## cubic Sc2O3 (Ia-3), pair made of a F atom occupying an O lattice site and a N atom occupying an O lattice site (FO–NO), charge 0, C1 symmetry
r²SCAN results
mean N–Sc distance (defect N to 4 Sc neighbours): 2.074 Å
mean F–Sc distance (defect F to 2 Sc neighbours): 2.169 Å
net μ_spin: 0 Bohr magnetons